{"formula": "Rb3O4F(110)", "sg": "#139", "case": "11.4 Å thick", "xc": "GGA-PBEsol", "surface energy [J/m2]": 0.14}
{"formula": "Mg4Ag5Sn(110)", "sg": "#123", "case": "4.8 Å thick", "xc": "r²SCAN+D3(BJ)-ATM", "surface energy [J/m2]": 0.86}
{"formula": "MgGa(11-20)", "sg": "#187", "case": "9.5 Å thick", "xc": "HSE", "remark": "doubtful: it includes the strain energy of another functional's geometry", "surface energy [J/m2]": 0.70}
{"formula": "NaLi4NBr2(11-20)", "sg": "#166", "case": "3.8 Å thick", "xc": "r²SCAN+D3(BJ)-ATM", "surface energy [J/m2]": 0.38}
{"formula": "TlHfS2F(010)", "sg": "#11", "case": "12.7 Å thick", "xc": "GGA-PBEsol", "surface energy [J/m2]": 0.52}
{"formula": "KH2MnPO5", "sg": "Pmn21", "case": "(100) surface, 11.3 Å film", "xc": "PBEsol+U", "remark": "not the ground state; doubtful: it includes the strain energy of another functional's geometry", "surface energy [J/m2]": 0.49}
{"formula": "La3Al3Si(010)", "sg": "#44", "case": "8.8 Å thick", "xc": "HSE", "remark": "doubtful: it includes the strain energy of another functional's geometry", "surface energy [J/m2]": 1.19}
{"formula": "SrAgIn2Sn", "sg": "I4mm", "case": "(100) surface, 4.6 Å film", "xc": "BEEF-vdW", "remark": "doubtful: it includes the strain energy of another functional's geometry", "surface energy [J/m2]": 0.54}
{"formula": "Ba2Pb(001)", "sg": "#62", "case": "10.6 Å thick", "xc": "r²SCAN", "surface energy [J/m2]": 0.66}
{"formula": "alpha-UO3(10-10)", "sg": "#164", "case": "9.8 Å thick", "xc": "r²SCAN", "surface energy [J/m2]": 0.74}
{"formula": "Co2CuAl3", "sg": "P4/mmm", "case": "(110) surface, 10.0 Å film", "xc": "r²SCAN", "surface energy [J/m2]": 1.83}
{"formula": "Nb6MoCr(100)", "sg": "#139", "case": "9.0 Å thick", "xc": "GGA-PBEsol", "surface energy [J/m2]": 2.51}